DFT results

ωB97X-D3(BJ) predicts that the product complex of the gas-phase ligand exchange Hf(N(CH3)2)4 + AlH(CH3)2 → HfH(N(CH3)2)3 + Al(N(CH3)2)(CH3)2 (singlet) has a Hf-N distance (bond that the reaction breaks) of 2.37 Å, a Hf-N Mayer bond order (bond that the reaction breaks) of 0.42, a Al-H distance (bond that the reaction breaks) of 3.80 Å, a Al-H Mayer bond order (bond that the reaction breaks) of 0.00, a Hf-H distance (bond that the reaction forms) of 1.87 Å and a Hf-H Mayer bond order (bond that the reaction forms) of 1.01.

ωB97X-D3(BJ) gives the gas-phase reaction Hf(N(CH3)2)3Cp + cyclo[NHSiH2NHSiH2] → Hf(NHSiH2NHSiH2N(CH3)2)(N(CH3)2)2Cp (second reactant: a molecular model of a silazane ring of two Si; surface modeled: silicon nitride) a Hf-N distance (broken bond, in the product) of 3.97 Å, a Hf-N Mayer bond order (broken bond, in the product) of 0.00, a Hf-N distance (new bond in the product) of 2.09 Å, a Hf-N Mayer bond order (new bond in the product) of 0.96, a Si-N distance (new bond in the product) of 1.73 Å and a Si-N Mayer bond order (new bond in the product) of 1.06.